According to r2SCAN+rVV10, a Si atom (bonded to 3 H and Si, and to O of the surface) of intact adsorbed Si2H6 on hydroxylated wurtzite ZnO(0001), with 5.6 bridging OH per nm² (coverage 0.92 per nm²) (remark: the slab has an unscreened polarization field; at best metastable, as a reacted form is lower; a bond of the surface opens) has a smallest bonded Si–H distance of 1.49 Å, a longest Si-H bond distance of 1.64 Å, a bonded Si–Si distance of 2.46 Å, an interatomic distance of the Si-O bond (adsorbate to substrate) of 1.69 Å and a height h above the top non-H atom of the adsorbate-free slab of 1.2 Å.